## BiSbTeSe2, two-dimensional crystal
PBE+D3(BJ) results
remark: doubtful: it includes the strain energy of another functional's geometry
energy of mixing from BiSbTe3 and BiSbSe3 as such sheets: 20.52 meV/atom